DFT results

Q: What does rev-vdW-DF2 give for a tellurium-for-phosphorus substitution in Ti₂PBi (P6₃/mmc) (1 out of 8)?
A: The density of states within about 0.4 eV of the Fermi energy is 0.541 states/eV per atom.